At the rev-vdW-DF2 level, a single Mo atom adsorbed on Mo(110) with 8.0 preadsorbed O atoms per nm² (periodic surface cell of 1.12 square nanometres) (remark: this method missed its lab check on clean surfaces) shows an E_f vs. bulk Mo of 1.86 eV and a shift in adsorption energy vs. the clean surface (positive if weaker) of 0.74 eV.